Computed values

r²SCAN+rVV10 gives La₆P₂NSe₃ (C2/m, No. 12) a dNN(La–N) of 2.73 Å, a dNN(La–P) of 2.93 Å and a dNN(La–Se) of 3.04 Å.

r2SCAN meta-GGA gives CaRh₂RuO₆ (R3, No. 146) a dNN(Ru–O) of 1.99 Å, a dNN(Rh–O) of 2.03 Å and a dNN(Ca–O) of 2.21 Å.

r2SCAN meta-GGA gives Li₄ScPu₃Se₈ (R3̄m, No. 166) a dNN(Sc–Se) of 2.77 Å, a dNN(Li–Se) of 2.83 Å and a dNN(Pu–Se) of 2.90 Å.

r²SCAN+rVV10 gives P₂Se (P2₁/m, No. 11) a distance between nearest phosphorus atoms of 2.25 Å and a dNN(P–Se) of 2.32 Å.

r2SCAN meta-GGA gives CoPd₁₂In₃ (P4/mmm, No. 123) a dNN(Co–Pd) of 2.70 Å, a distance between nearest palladium atoms of 2.70 Å and a dNN(Pd–In) of 2.81 Å.

r2SCAN meta-GGA predicts that HfCrFeAl (F4̄3m, No. 216) has a dNN(Cr–Al) of 2.67 Å, a dNN(Hf–Cr) of 2.67 Å and a dNN(Hf–Fe) of 2.67 Å.

r2SCAN meta-GGA gives Sc₅Pd₂Pt (I4/mcm, No. 140) a distance between nearest palladium atoms of 2.62 Å, a dNN(Sc–Pd) of 2.64 Å and a dNN(Sc–Pt) of 2.87 Å.

r²SCAN+U predicts that CoPa₂SnO₈ (Cmmm, No. 65) has a dNN(Co–O) of 2.03 Å, a dNN(Sn–O) of 2.04 Å and a dNN(Pa–O) of 2.12 Å.